Simulation summary

cesium sodium sulfide (CsNaS) (No. 129) / r2SCAN+rVV10 / modulus of rigidity: 12.6 GPa / elastic modulus (E): 32 GPa
RbCoO2 (R-3m) / DFT (PBE) / modulus of rigidity: 73 GPa / elastic modulus (E): 183 GPa
Re-Ni-Ir-Pt compound Re3Ni3IrPt (No. 187) / r2SCAN meta-GGA / modulus of rigidity: 121 GPa / elastic modulus (E): 323 GPa
Ti-Ta compound Ti2Ta (No. 191) / r2SCAN meta-GGA / modulus of rigidity: 50 GPa / elastic modulus (E): 135 GPa
AlPb2AsO6 (No. 146) / r2SCAN+rVV10 / modulus of rigidity: 33 GPa / elastic modulus (E): 80 GPa
Y-Pt-Sn compound YPt2Sn (No. 194) / r2SCAN meta-GGA / modulus of rigidity: 54.1 GPa / elastic modulus (E): 144 GPa
AlNaP2S6 (No. 43) / r2SCAN meta-GGA / modulus of rigidity: 13 GPa / elastic modulus (E): 34 GPa
pyrite-type NiSe2 / r2SCAN meta-GGA / modulus of rigidity: 55 GPa / elastic modulus (E): 133 GPa
rubidium aluminum fluoride (RbAlF4) (No. 123) / r2SCAN+rVV10 / modulus of rigidity: 38.5 GPa / elastic modulus (E): 97.4 GPa
H2TeO4 (No. 14) / r2SCAN+rVV10 / modulus of rigidity: 51 GPa / elastic modulus (E): 120 GPa
ZnBaOS (No. 63) / r2SCAN+rVV10 / modulus of rigidity: 41 GPa / elastic modulus (E): 103 GPa
TlCs3ICl5 (No. 216) / r2SCAN meta-GGA / modulus of rigidity: 6 GPa / elastic modulus (E): 14 GPa
Ni-Ga compound NiGa3 (No. 164) / r2SCAN meta-GGA / modulus of rigidity: 41 GPa / elastic modulus (E): 106 GPa
tungsten oxide (WO3) (No. 72) / r2SCAN+rVV10 / modulus of rigidity: 72 GPa / elastic modulus (E): 173 GPa
TaPd6In (P4/mmm) / r2SCAN meta-GGA / modulus of rigidity: 83 GPa / elastic modulus (E): 216 GPa
lutetium gold oxide (Lu3AuO) (No. 221) / r2SCAN meta-GGA / modulus of rigidity: 70 GPa / elastic modulus (E): 174 GPa
Mg4Sc4B6O5 (No. 166) / DFT (PBE) / modulus of rigidity: 142 GPa / elastic modulus (E): 333 GPa
potassium gold sulfide (KAuS2) (No. 127) / r2SCAN meta-GGA / modulus of rigidity: 14 GPa / elastic modulus (E): 37 GPa
vanadium nickel silicide (VNiSi) (No. 62) / r2SCAN meta-GGA / modulus of rigidity: 98 GPa / elastic modulus (E): 247 GPa
AlB2-type TbB2 / DFT (PBE) / modulus of rigidity: 145.5 GPa / elastic modulus (E): 336 GPa
SrCl2O4 (No. 68) / r2SCAN+rVV10 / modulus of rigidity: 21 GPa / elastic modulus (E): 51 GPa
Ti3Sn (Cmcm), no spin / r2SCAN meta-GGA / modulus of rigidity: 61 GPa / elastic modulus (E): 157 GPa
Tb-Mg compound TbMg8 (No. 164), NSP calculation / DFT (PBE) / modulus of rigidity: 11 GPa / elastic modulus (E): 29 GPa
Mg-Au-In compound Mg3Au2In4 (No. 139) / DFT (PBE) / modulus of rigidity: 11 GPa / elastic modulus (E): 31 GPa